Calculated properties

* NaBaP$_3$O$_9$ (P2$_1$2$_1$2$_1$, no. 19): vdW-DF2 formation energy -2.51 eV per atom
* kesterite-type copper zinc germanium sulfide: PBE+D3 volume 18.4 Å³ per atom